DFT results

sapphire (aluminium oxide), point defect Ir_Al, charge -2, spin 1, about C3 symmetry, nucleus: Al with 6 O at 1.91 to 1.93 Å, 2.7 Å from the atom with the most spin
functional: HSE
remark: this charge is never the stable one
²⁷Al quadrupolar coupling constant: 1.76 MHz
nuclear quadrupole coupling asymmetry η: 0.00
Voronoi spin population of the atom: -0.004 electrons
s-projected spin magnetization within the atom's PAW sphere: -0.001 electrons
local p-channel spin population (PAW-sphere projection): -0.002 electrons
d-orbital spin population in the atom's PAW sphere: -0.001 electrons

wurtzite AlN (space group P63mc), Y on Al's site next to Zr on Al's site, charge -1, spin 1, about Cs symmetry, nucleus: Al with 4 N at 1.80 to 1.92 Å, 3.23 Å from the atom with the most spin, mean of 2 alike
functional: HSE
remark: sensitive to the k-mesh
²⁷Al quadrupolar coupling constant: -4.74 MHz
nuclear quadrupole coupling asymmetry η: 0.71
Voronoi spin population of the atom: 0.012 electrons
s-projected spin magnetization within the atom's PAW sphere: 0.002 electrons
local p-channel spin population (PAW-sphere projection): 0.003 electrons
d-orbital spin population in the atom's PAW sphere: 0.002 electrons